DFT results

Mn2CoGe [F-43m], +0.75% uniaxial strain along [001] | PBEsol+SOC (remark: doubtful) | average DOS within approximately ±0.2 eV of the Fermi level: 1.050 states/eV per atom | maximum local spin moment: 3.131 μB | highest atom-resolved orbital moment mL in absolute value: 0.054 μB
Zn3Ga [I4/mmm] | TM | average DOS within approximately ±0.2 eV of the Fermi level: 0.297 states/eV per atom | average vF: 13.77 10⁵ m/s
CdCu₂Zr [Fm3̄m], constrained to the ZrCu₂Ga lattice | HSE06 hybrid DFT | average DOS within approximately ±0.2 eV of the Fermi level: 0.241 states/eV per atom | average vF: 6.935 10⁵ m/s
Nb₂TaZr [Fm3̄m] | r2SCAN meta-GGA | average DOS within approximately ±0.2 eV of the Fermi level: 1.602 states/eV per atom | average vF: 4.581 10⁵ m/s | shear modulus (VRH average): 29.79 GPa | VRH Young's modulus: 84.01 GPa | second-order elastic constant C11: 201.7 GPa | second-order elastic constant C12: 132.4 GPa